## hexagonal SnHgYb (P6₃mc, #186), (11-20) face, 4.8 Å thick layer
DFT-HSE06 results
calculated band gap: 0.00 eV

## Fe2Co3Ni2 (R3m)
DFT-r2SCAN results
calculated band gap: 0.00 eV

## monoclinic GaIn₂AlP₃Sb (Pm, #6)
DFT-PBEsol results
calculated band gap: 0.39 eV

## tetragonal InCu₂Lu₂ (P4/mbm, #127)
DFT-r2SCAN results
calculated band gap: 0.00 eV

## hexagonal InNiLa (P-62m, #189), (10-10) face, 19.2 Å thick layer
HISS results
calculated band gap: 0.00 eV

## monoclinic Sn₂PtLa₂ (C2/m, #12)
rVV10 results
calculated band gap: 0.00 eV

## PbCdSn2Te4 (Pmmm)
DFT (LDA) results
calculated band gap: 0.00 eV

## Rb3TaSe2Po2 (Fmm2), (110) surface, 17.0 Å film
HSE12 results
calculated band gap: 2.48 eV

## tetragonal Cd₄Ac₄As₃PO₄ (I4mm, #107)
DFT-HSE06 results
calculated band gap: 1.75 eV

## monoclinic V₃AlO₆ (Cm, #8)
DFT-PBEsol results
calculated band gap: 0.00 eV

## tetragonal Ti₂Ge (I4/mcm, #140), (101) face, 7.8 Å thick layer
DFT-PBEsol results
calculated band gap: 0.00 eV

## orthorhombic InWO₄ (Cmmm, #65), (010) face, 10.5 Å thick layer
HSEsol results
calculated band gap: 0.00 eV

## KLuO2 (P63/mmc)
DFT-HSE06 results
calculated band gap: 5.33 eV

## orthorhombic Ru₅Cu₃V (Imm2, #44)
HSE03 results
calculated band gap: 0.00 eV

## orthorhombic NiRh₂ (Pmmn, #59), (010) face, 9.2 Å thick layer
DFT-HSE06 results
calculated band gap: 0.00 eV

## orthorhombic V₃BC (Cmcm, #63)
DFT-HSE06 results
calculated band gap: 0.00 eV